{"formula": "bilayer with BiOCl on top of ZrSe2", "xc": "r²SCAN+rVV10 with HSE06 band edges", "conduction band offset (BiOCl relative to ZrSe2) [eV]": 0.268}